Calculations on an O atom (neighbours Ga at 1.90 Å (which has 3 O), Ga at 1.91 Å (4 O), Ga at 1.93 Å (4 O); 2.35 Å from the defect) at an O vacancy (charge +1; the missing O was bonded to 1 In, 1 Ga and 1 Zn; nearest metals Ga at 1.7 Å, Zn at 1.9 Å, In at 2.3 Å, Ga at 2.8 Å and Ga at 3.3 Å) in underdense amorphous InGaZnO4 of density 5.53 g/cm³ with r²SCAN (remark: a learned potential made the glass; this form is never the stable one in HSE06) yield a s-channel spin population in the atom's projector augmented-wave sphere of 0.006 electrons and a p-orbital spin population in the atom's PAW sphere of 0.060 electrons.